First-principles data

RPBE//PBE0-D3(BJ) predicts that the gas-phase reaction Si2H6 → SiH3SiH2 + H (remark: not checked against measurements) has a reaction enthalpy at 298 K of 343.0 kJ/mol.
CCSD(T)//ωB97X-D3(BJ) gives gaseous ZrF(OH) (name: fluoro(hydroxo)zirconium) (remark: not checked against measurements; a ground state's spin is unsure; not a one-electron transition, so may not be a spectrum's first strong band) a vertical ionization potential of 6.94 eV.
DD-PBE0 on HSE06 geometries predicts that an Al vacancy (V<sub>Al</sub>) in corundum (Al<sub>2</sub>O<sub>3</sub>) (charge +3, spin 2, about C1 symmetry, nucleus: O with 4 Al at 1.89 to 2.05 Å, 4.46 Å from the atom with the most spin) (remark: a lower, rearranged state exists; the state is in doubt; the ground state is unsure) has an a<sub>iso</sub>(¹⁷O) of -10.4 MHz, an A<sub>dip</sub>(¹⁷O) (A∥ = A<sub>iso</sub> + 2A_dip) of -9.91 MHz, an eQV_zz/h at the ¹⁷O nucleus of -2.07 MHz and a local spin population from Voronoi analysis of 0.228 electrons.
r2SCAN gives B in an interstitial position (B<sub>i</sub>) in monoclinic HfO<sub>2</sub> (M<sub>tot</sub> = 0 μ_B at q = -1, M<sub>tot</sub> = 1 μ_B at q = -2) (remark: one charge is never the lowest (negative U); such values missed their lab check) a reorganization energy in charge state -1, from the optimized geometry of charge state -2 of 1.44 eV, a HR factor, q = -1, starting at the q = -2 geometry of 44, an effective phonon energy at charge -1, -1/-2 configuration coordinate of 29 meV and an effective phonon energy at charge -2, -1/-2 configuration coordinate of 31 meV.
r2SCAN gives antipolar orthorhombic Pbca Hf<sub>0.5</sub>Zr<sub>0.5</sub>O<sub>2</sub> with a gallium cation fraction of 6.25% and a compensating oxygen-vacancy concentration of 1.56% of O sites (in-plane lattice fixed to the polar phase's (001) plane at -2% biaxial strain, most stable orientation of this phase, one Hf<sub>15</sub>Zr<sub>15</sub>Ga<sub>2</sub>O<sub>63</sub> special quasirandom structure) (remark: not checked against measurements) an energy relative to the polar o-phase (Pca2_1) film of -24.0 meV per formula unit.
DD-PBE0 on HSE06 geometries predicts that the complex formed by an O vacancy and a Hf vacancy (V<sub>O</sub>–V<sub>Hf</sub>) in HfZrO<sub>4</sub> [Pc] (polar orthorhombic phase, Hf and Zr in alternate (001) planes, charge -1, spin 1/2, on the O site with 2 Hf and 1 Zr at a mean 2.11 Å, about C1 symmetry, nucleus: Zr with 7 O at 2.04 to 2.29 Å, 2.1 Å from the atom with the most spin) (remark: this charge is never the stable one; the isotropic part lacks core polarization) has an axial hyperfine parameter b of ⁹¹Zr (defined by A∥ = a + 2b) of -0.40 MHz.
HSE06 gives the complex formed by P on the Si site and P on the Si site (P<sub>Si</sub>–P<sub>Si</sub>) in α-quartz SiO<sub>2</sub> (charge +1, spin 1/2, about C1 symmetry, nucleus: O with 1 P at 1.56 Å and 1 Si at 1.65 Å, 1.56 Å from the atom with the most spin) (remark: this charge is never the stable one) a PAW-sphere p spin population of the atom of 0.031 electrons.
r²SCAN on HSE06 geometries predicts that vanadium on the Zn site in ZnO (q = +2, S = 1/2, approximate Cs symmetry) has a net spin magnetization summed over all O sites of 0.04 electrons, a net spin magnetization summed over all V sites of 0.94 electrons and a net spin magnetization summed over all Zn sites of 0.02 electrons.
transition-state theory on rev-vdW-DF2//r²SCAN+rVV10 predicts that the reaction Si-H* + Mo(PhEt)2 → Si-Mo(PhEt)(PhEt·H)* (Mo(PhEt)2 = bis(ethylbenzene)molybdenum) on 2×1-reconstructed Si(100) with both atoms of each dimer terminated by one H apiece (surface cell area 1.18 nm², p = 10 Pa) (remark: this method missed its lab check on sticking probabilities; a lower path may exist; an electron probably moves on adsorption; crowded by its periodic images; the saddle may be that of another motion) has an Arrhenius activation energy at 250 °C, relative to the adsorbed state of 1.37 eV and a log10(k/s⁻¹) from the adsorbed state at 250 °C of -0.9.
r²SCAN+rVV10 gives a freestanding (100)-oriented film of rocksalt MgO (Fm-3m, 8 cation layers thick) (2×2 supercell, 2 H<sub>2</sub>O adsorbed on each surface per 35 Å² cell) (remark: not checked against measurements) a mean d(M–O_5c) at the surface of 2.10 Å, a ⟨q<sub>Bader</sub>⟩ of surface O_5c of -1.65 e, a mean cation–H<sub>2</sub>O bond distance for 1-fold coordinated H<sub>2</sub>O at the surface of 2.21 Å and an average Bader charge of surface H<sub>2</sub>O bonded to 1 cation of -0.05 e.
r²SCAN+rVV10//rev-vdW-DF2 gives Al(N(CH3)2)3Cl adsorbed on Al/Rh-terminated RhAl(110) (remark: the same calculation in rev-vdW-DF2 missed its lab check) a reaction energy of formation from solid aluminum and the gases CH<sub>4</sub>, NH<sub>3</sub>, HCl and H<sub>2</sub> of 1.52 eV.
r²SCAN+rVV10 with PBEsol's Born charges and ε∞ predicts that Ca<sub>2</sub>HfO<sub>4</sub> [Pbca] has an ε<sub>s</sub> (at 0 K) of 17.4.
B2GP-PLYP-D3(BJ)//ωB97X-D3(BJ) gives dissociative ionization of gaseous PbF by electron impact to give Pb + F⁺ + 2 e⁻ (remark: not checked against measurements; an atom's spin-orbit lowering may be too small) a thermodynamic energy threshold E<sub>thr</sub> at 0 K of 21.48 eV.
PBEsol predicts that a lone Ag adatom at a step of W(110) whose edge runs along a close-packed row (remark: the same calculation in r2SCAN+rVV10 missed its lab check on barriers) has a terrace hopping barrier, upper terrace of 0.204 eV, an activation energy for adatom hopping along the foot of the step of 0.238 eV, a descent saddle-point energy for the hop mechanism, relative to the upper-edge adsorption site of 0.393 eV and an ESB for a descending hop (descent transition state relative to terrace transition state) of 0.250 eV.
scalar-relativistic LDA gives a neutral Ti atom interacting with a neutral V atom in vacuum (lowest electronic state found, classical scattering, repulsive part of the potential, vs. center-of-mass energy) (remark: not checked against measurements) a diffusion cross section at 100 eV of 2.87 Å², a diffusion cross section at 300 eV of 1.78 Å², a diffusion cross section at 1000 eV of 0.969 Å² and a diffusion cross section at 3000 eV of 0.466 Å².
r2SCAN gives InGaZnO4 (R3m) with Sc on 25% of the In sites (3.1×10²¹ cm⁻³) (crystal with Ga and Zn in separate layers, periodic array of neutral dopants, at the undoped r2SCAN lattice, no spin-orbit coupling) (remark: not checked against measurements) a center of the conduction-band Sc d level relative to the valence band edge of 5.01 eV, a lower edge of the resonant Sc d level in the CB with respect to the VBM of 4.53 eV, an upper edge of the Sc d level in the conduction band relative to the VBM of 5.45 eV, a filling factor of the Sc d level inside the conduction band (CB) of 0.0 % and a percentage scandium character of the resonant Sc d level in the conduction band of 68 %.
PBEsol gives the complex formed by an O vacancy and F on the O site (V<sub>O</sub>–F<sub>O</sub>) in rutile GeO<sub>2</sub> [P4<sub>2</sub>/mnm] (at the global minimum of its migration energy profile) (remark: the pair may not be bound; a rival form or path lies close; not checked against measurements) a relaxation volume in charge state +3 with the Fermi level at the valence band maximum of 6.6 Å3 and a relaxation volume in charge state +3 with the Fermi level at the conduction band minimum of 31.3 Å3.
r2SCAN gives a Zn atom (bonded to 3 O; to 4 O without the defect; 1.73 Å from the defect) at an O vacancy (charge 0; the missing O was bonded to 4 Zn; nearest metals Zn at 1.6 Å, Zn at 1.7 Å, Zn at 1.7 Å, Zn at 1.9 Å and Zn at 3.7 Å) in non-crystalline Ga-Zn oxide of metal composition Ga:Zn = 1:5 (remark: such values missed their lab check; a learned potential made the glass) a ⁶⁷Zn quadrupolar coupling constant C_Q of 18.1 MHz and a quadrupolar asymmetry of 0.77.
r2SCAN gives a Ga atom (neighbours O at 1.85, 1.90 and 1.92 Å; H at 1.57 Å; nearest metal Ga at 2.94 Å; 1.57 Å from the defect) at an O vacancy holding one H (charge 0; as H on metal; the missing O was bonded to 1 Ga and 3 Zn; nearest metals Ga at 1.9 Å, Zn at 2.4 Å, Zn at 2.6 Å, Ga at 2.8 Å and Zn at 2.9 Å) in amorphous Ga-Zn oxide (Ga:Zn = 1:1) (remark: a learned potential made the glass; this form is never the stable one in HSE06) a N<sub>s</sub>↑ − N<sub>s</sub>↓ in the atom's PAW sphere of 0.003 electrons, an atomic p spin population (PAW sphere) of 0.006 electrons and a d spin density integrated over the atom's PAW sphere of 0.000 electrons.
rev-vdW-DF2 predicts that SiClN(CH<sub>3</sub>)<sub>2</sub>(a) → N(CH<sub>3</sub>)<sub>2</sub>(a) + SiCl(a), NiSi(111), Ni/Si termination (remark: the saddle has no imaginary mode on a rigid slab; the barrier may be too low, as DFT didn't follow the whole path) has a transition-state N–Si bond length for the bond being broken of 3.31 Å, a net Bader charge on the adsorbate in the activated complex of -0.81 e and a zero-point energy contribution to the forward activation barrier of -0.03 eV.
HSE06-D3//r²SCAN+rVV10 predicts that SiH3(NMe2) adsorbed on bare α-MoO3(010) (molecularly adsorbed at 0.77 per nm²) (remark: not checked against measurements; the gap nearly closes, so it's sensitive to the cell and method; at best metastable, as a reacted form is lower in r2SCAN+rVV10) has an electronic adsorption energy ΔE<sub>ads</sub>, exothermic negative of -0.34 eV.
HSE06 gives Au on the Ga site (Au<sub>Ga</sub>) in GaN (M<sub>tot</sub> = 3 μ_B at q = +1, M<sub>tot</sub> = 2 μ_B at q = 0) (remark: such values missed their lab check) a reorganization energy in charge state +1, from the optimized geometry of charge state 0 of 0.45 eV, a HR factor, q = +1, starting at the q = 0 geometry of 18, an effective phonon energy at charge +1, +1/0 configuration coordinate of 19 meV, a reorganization energy in charge state 0, from the optimized geometry of charge state +1 of 0.43 eV, a HR factor, q = 0, starting at the q = +1 geometry of 16 and an effective phonon energy at charge 0, +1/0 configuration coordinate of 19 meV.
transition-state theory on r²SCAN+rVV10 predicts that the reaction [C4H10N]H* + RuO4 → [C4H10N]ORuO2(OH)* at a full inhibitor layer of butylamine (bound by BuNH2 → C4H11N*; 1.7 per nm²), less one molecule per cell, on a-Si<sub>3</sub>N<sub>4</sub> surface bearing 4.3 NH<sub>2</sub> groups and 4.3 NH groups per nm² (surface cell area 1.16 nm², p = 10 Pa) (remark: not checked against measurements; a higher saddle may lie on the way; a lower path may exist; an unconfirmed saddle; its edge-sharing tetrahedra may be unusually reactive; one patch of a glass that a learned potential made; the adsorbed precursor is ionized, so this holds only at about one per cell; the slab has a lower form; with estimated vibrations) has an Arrhenius activation energy at 250 °C, relative to the adsorbed state of 0.87 eV, a log10 of the frequency factor for reaction of the adsorbed molecule in s⁻¹ at 250 °C of 11.2 and a log10(k/s⁻¹) from the adsorbed state at 250 °C of 2.8.
optB88-vdW//rev-vdW-DF2 predicts that CH<sub>2</sub>NH<sub>2</sub>(a) → CHNH<sub>2</sub>(a) + H(a) on the Mo(111) facet (remark: not checked against measurements) has a ΔE<sub>r</sub> (each adsorbed species calculated separately) of 0.03 eV.
r²SCAN+rVV10 gives a surface Cu atom (bonded to 9 Cu, and to Hf of the adsorbate; 0.1 Å below the adsorbate-free surface's top heavy atom; one of 2 alike) beside intact adsorbed Hf(OMe)4 on clean Cu(111) (adsorbed at a surface density of 1.14 × 10¹⁴ per cm²) a shortest Cu–Cu bond of 2.46 Å, a longest Cu-Cu bond distance of 2.56 Å and a Cu–Hf bond length to the adsorbate of 3.12 Å.
r²SCAN+rVV10 gives a Br atom (bonded to 2 Ru and Al of the surface; one of 2 alike) of reacted SiBr4 (split into BrSi (on Ru), 2 × Br (on Al and Ru) and Br (on Ru)) on bare RuAl(110) (coverage 1.00 per nm²) (remark: other products may be lower) a minimum adsorbate–substrate bond length d(Br–Ru) of 2.54 Å, a max. Br-Ru bond length (adsorbate-substrate) of 2.60 Å, an interatomic distance of the Br-Al bond (adsorbate to substrate) of 2.71 Å and a z − z(top heavy atom of the adsorbate-free surface) of 2.2 Å.
a mean-field microkinetic model on rev-vdW-DF2 (worse than guessing on published processes) gives thermal ALD of CuAl2 on Al-terminated θ-CuAl2(001) from Cu(dmap)2, then Al(CH3)3, then H2 (doses: 10 Pa for 2 s then 100 Pa for 10 s then 100 Pa for 10 s, with 5 s purges, dmap: 1-dimethylamino-2-propoxide) (remark: this model missed its lab check; the precursor already loosens a ligand as it lands; the model has no sink for the precursor's carbon, so any that stays limits growth; saturation is unsure, as dense layers rebuild the surface; self-limited growth, with solid Al2O3 favoured) a net Al loading per cycle at T = 400 °C of 2.8 atoms/nm² and a net Cu loading per cycle at T = 400 °C of 1.2 atoms/nm².
LAK on r²SCAN geometries gives an O atom (bonded to 1 In and 3 Zn; 2.52 Å from the defect) at an O vacancy holding two H (charge 0; as two H on metals; the missing O was bonded to 2 In and 2 Zn; nearest metals Zn at 1.9 Å, In at 2.1 Å, In at 2.2 Å, Zn at 3.0 Å and Zn at 3.3 Å) in non-crystalline In-Zn oxide of metal composition In:Zn = 1:2 (remark: such values missed their lab check; a learned potential made the glass) a C_Q (e²qQ/h) of ¹⁷O of -1.96 MHz.
HSE06 on r²SCAN geometries predicts that an In atom (with a share of the trapped electrons; neighbours O at 2.08, 2.31, 2.38 and 2.38 Å; nearest metal Zn at 2.53 Å; 2.63 Å from the defect) at an O vacancy (charge 0; the missing O was bonded to 2 In and 2 Zn; nearest metals Zn at 1.7 Å, In at 2.2 Å, In at 2.6 Å, Zn at 3.0 Å and Ga at 3.1 Å) in amorphous oxide with a metal composition of In:Ga:Zn = 1:1:2 (remark: such values missed their lab check, which had only other elements; a learned potential made the glass) has a ¹¹⁵In quadrupolar coupling constant C_Q of -458 MHz and a quadrupolar asymmetry of 0.25.
ωB97M-V//ωB97X-D3(BJ) gives the gas-phase dissociative ionization e⁻ + Si(NsBu2) → Si⁺ + NsBu2 + 2 e⁻ (remark: not checked against measurements) a thermodynamic energy threshold E<sub>thr</sub> at 0 K of 11.70 eV.
transition-state theory on optB88-vdW//r²SCAN+rVV10 (no better than guessing on published processes) gives the initial uptake of bis(ethylcyclopentadienyl)ruthenium after the inhibitor N,N-dimethylaniline (100 Pa; a layer with a one-molecule gap in each cell wherever it stays) on bare TiN(100) substrate compared with an amorphous Si<sub>3</sub>N<sub>4</sub> substrate exposing 4.3 NH<sub>2</sub> and 4.3 NH sites per nm² (P<sub>prec</sub> = 10 Pa) (remark: r2SCAN+rVV10 missed its lab check on sticking probabilities; first steps on ideal surfaces, not a film's selectivity; one patch of a glass that a learned potential made; the limits are for a further step that takes 1 s or no time; the slab has a lower form; this approach missed its lab check on selectivity) a lower bound on log₁₀(r_TiN(100)/r_Si<sub>3</sub>N<sub>4</sub>) at 150 °C of 14.2, a lower bound on log₁₀(r_TiN(100)/r_Si<sub>3</sub>N<sub>4</sub>) at 250 °C of 11.6, a lower bound on log₁₀(r_TiN(100)/r_Si<sub>3</sub>N<sub>4</sub>) at 350 °C of 9.8, an upper limit of log10 of the uptake rate on TiN(100) over that on Si<sub>3</sub>N<sub>4</sub> at 150 °C of 17.1, an upper limit of log10 of the uptake rate on TiN(100) over that on Si<sub>3</sub>N<sub>4</sub> at 250 °C of 13.9 and an upper limit of log10 of the uptake rate on TiN(100) over that on Si<sub>3</sub>N<sub>4</sub> at 350 °C of 11.8.
LAK on r²SCAN geometries gives a Ga atom (bonded to 4 O; to 5 O without the defect; 2.11 Å from the defect) at an O vacancy (charge +2; the missing O was bonded to 1 In and 2 Ga; nearest metals Ga at 2.1 Å, In at 2.1 Å, Ga at 2.2 Å, Ga at 2.6 Å and Ga at 3.4 Å) in amorphous In-Ga oxide (In:Ga = 1:2) (remark: such values missed their lab check; a learned potential made the glass; includes a lasting rearrangement of the glass) a ⁷¹Ga C_Q of 21.2 MHz.